Q: What does r2SCAN+rVV10//rev-vdW-DF2 give for atomic nitrogen bound to Ru(0001) in the presence of 1.9 preadsorbed Cp ligands per nm² (1.59 nm² cell) (remark: the same calculation in rev-vdW-DF2 missed its lab check on clean surfaces; the clean surface's cell may differ in width)?
A: The ΔE_ads relative to the clean surface (positive = weaker adsorption) is 0.03 eV.